Calculated properties

Crystal; Symmetry; Case; Theory; Remark; Result; measured
Zr3AlC3; P63/mmc, #194; -; r2SCAN; -; "ρ 5.66 g/cm³; energy relative to the most stable decomposition products 125 meV/atom; crystal binding energy relative to isolated atoms 6.98 eV/atom; Fermi-level density of states 0.26 per eV per atom"; -
MgBe2S3; Cc, #9; -; r2SCAN+rVV10; -; formation energy -1.32 eV/atom; -
Si20BC18N; Pmm2, #25; (010) surface plane; r2SCAN; may be polar; γ_surf 2.77 J m⁻²; -
TaMo3; P4/mmm, #123; spin-orbit: if heavy; the Boltzmann equation for a metal (on r2SCAN's electron-phonon coupling, with PBEsol's spin-orbit correction); -; "ρ_ph(300 K) 4.97 micro-ohm cm; lowest principal value of ρ_e-ph at 300 K from r2SCAN with any correction for spin-orbit interaction 4.87 micro-ohm cm; ratio of worst-direction to best-direction resistivity in r2SCAN, after any SOC correction 1.03; r2SCAN electron mean free path at 300 K, including any spin-orbit correction 18.3 nm; Drude relaxation time at 300 K (r2SCAN, with any spin-orbit correction) 18.8 fs; ρ(300 K) for 8 nm × 8 nm wire (r2SCAN, SOC-corrected where applicable) 15.8 micro-ohm cm"; -
Ba3Bi4O12; Im-3, #204; -; PBEsol; -; "ω_log 37.4 meV; London magnetic penetration depth of the defect-free crystal 85 nm; superconducting coherence length in the clean limit 380 nm; relative width of the superconducting gap distribution on the Fermi surface 17 %; twice the first moment of the Eliashberg function α²F(ω) 1016 meV²"; -
PtTiO4; Cmmm; -; r2SCAN+U, quasi-harmonic to first order; -; "mean linear thermal expansivity α (r2SCAN+U, T = 300 K) 4.8 ppm/K; linear expansion coefficient α averaged over 300–1000 K using r2SCAN with a Hubbard U correction 6.2 ppm/K; average Grüneisen parameter at 300 K (r2SCAN+U) 1.26; r2SCAN+U thermal pressure coefficient at 300 K 3.51 MPa/K"; -
PbHfCl6; R-3, #148; -; HSE06; -; "calculated lowest direct bandgap 4.48 eV; bandgap calculated with spin–orbit coupling (SOC) 3.82 eV"; -
TiAgIn; F-43m, #216; -; r2SCAN; -; bulk modulus K 98 GPa; -
Sc5HfTi2N8; C2/m, #12; double counting: following, kelvin: 600, wavelength: 555; r2SCAN+DMFT at 600 K with no U on the anions, paramagnetic; -; DMFT energy of the lowest plasmon for the most conductive or the average polarisation 1.96 eV; -
Hf2Bi; I4/mmm; -; r2SCAN+rVV10; -; atomic volume 23.0 A^3/atom; -
V2Mo; I4/mmm, #139; (103) surface plane; r2SCAN; -; electron work function 4.76 eV; -
PdTl; P63/mmc, #194; -; r2SCAN; -; "mean linear thermal expansion coefficient at 300 K within the full quasi-harmonic approximation (r2SCAN) 17.6 ppm/K; degree of cancellation of the positive thermal expansivity contribution by negative-γ phonon modes at T = 300 K (r2SCAN meta-GGA) 3 %"; -
Zr3BSe2; P63/mmc, #194; -; r2SCAN; -; "lowest principal value of ρ_e-ph at 300 K from the r2SCAN functional 18.36 micro-ohm cm; resistivity anisotropy ρ_max/ρ_min (r2SCAN) 5.46; phonon-limited resistivity at 77 K from the Ziman formula (r2SCAN) 2.75 micro-ohm cm; temperature coefficient of resistivity (TCR) due to electron-phonon scattering at 300 K, calculated with r2SCAN 0.413 % per K; electron transport lifetime τ_tr at 300 K (Drude model, r2SCAN) 16.7 fs; intraband plasma energy at the r2SCAN level 3.40 eV"; -
Pb2FeNbO6; R3, #146; -; r2SCAN+U; -; net magnetization 0.00 μB per atom; -
Ag3Cd3Ga11Te20; R3; temperature: 300; Boltzmann equation in r2SCAN+rVV10; -; "orientation-averaged phonon thermal conductivity at 300 K from r²SCAN Boltzmann transport calculations 0.39 W/mK; lattice thermal conductivity along the least conductive direction at 300 K (BTE, r2SCAN) 0.38 W/mK; ratio of maximum to minimum directional lattice thermal conductivity at 300 K from the Boltzmann transport equation with the r2SCAN functional 1.11; mode-averaged phonon linewidth normalized by frequency at 300 K in r2SCAN with van der Waals corrections 3.6 %; off-diagonal share of the phonon thermal conductivity at 300 K (r2SCAN including dispersion interactions) 33 %"; -
Rb3LiAg2Si3Te9; P213, #198; temperature: 300; Boltzmann equation in r2SCAN+rVV10; -; "orientation-averaged phonon thermal conductivity at 300 K from r²SCAN Boltzmann transport calculations 0.17 W/mK; lattice thermal conductivity along the least conductive direction at 300 K (BTE, r2SCAN) 0.17 W/mK; ratio of maximum to minimum directional lattice thermal conductivity at 300 K from the Boltzmann transport equation with the r2SCAN functional 1.00; mode-averaged phonon linewidth normalized by frequency at 300 K in r2SCAN with van der Waals corrections 7.5 %; off-diagonal share of the phonon thermal conductivity at 300 K (r2SCAN including dispersion interactions) 79 %"; -
2H-SiC; P63mc; temperature: 300, grain: 20; r2SCAN; -; κ_L along c at 300 K (r2SCAN-BTE) 428.88 W/mK; SiC (4H, P63mc): thermal conductivity 345 W/(m K) (single crystal, along c, 300 K, semi-insulating)
CaSc2O4; Fd-3m, #227; temperature: 300; r2SCAN; -; "r2SCAN Boltzmann-transport lattice thermal conductivity κ_l along the best-conducting direction at 300 K 13.59 W/mK; direction-averaged phonon thermal conductivity of the isotopically pure crystal at 300 K from the Boltzmann transport equation with r2SCAN 13.65 W/mK; four-phonon contribution to the total scattering rate of heat-carrying phonons at 300 K (BTE, r2SCAN) 3.1 %; Λ_50 at 300 K (phonon BTE, r2SCAN) 62.2 nm; BTE-calculated LTC along the a axis at 300 K using r2SCAN 13.59 W/mK; lattice contribution to the thermal conductivity along b at 300 K (Boltzmann transport, r2SCAN meta-GGA) 13.59 W/mK"; -
YSc2Ni3Sb3; P3m1, #156; temperature: 300; Boltzmann equation in PET-MAD, on a structure that the potential relaxed and DFT didn't; -; "off-diagonal share of the lattice thermal conductivity at 300 K in an MLIP-based BTE calculation 1.61 %; τ_4ph⁻¹/τ_tot⁻¹ for heat-carrying phonons at T = 300 K (machine-learned potential, Boltzmann equation) 4.5 %; phonon MFP at 50% of cumulative κ_L at 300 K from the Boltzmann transport equation with an MLIP 39.1 nm; BTE-calculated a-axis lattice thermal conductivity κ_L at T = 300 K using a machine learning potential (MLP) 7.81 W/mK; lattice thermal conductivity κ_b at 300 K from BTE calculations with an ML potential 7.81 W/mK; c-axis phonon thermal conductivity κ_ph at T = 300 K (Boltzmann transport equation, MLFF) 6.31 W/mK"; -
Ba2Zn5O7; Cmc21, #36; -; r2SCAN; -; "shear modulus G 38 GPa; modulus of elasticity 103 GPa"; -
CaGeSeO6; P-6c2, #188; -; r2SCAN; -; calculated lowest direct bandgap 3.72 eV; -
Ni4Be3Si2; R-3m, #166; (11-20) surface plane, without spin polarization; PBEsol; -; γ_surf 2.10 J m⁻²; -
RbKAs; R-3m, #166; (0001) surface plane; r2SCAN; -; electron work function 1.58 eV; -
Al2SeO6; P321, #150; -; r2SCAN; -; bulk modulus K 222 GPa; -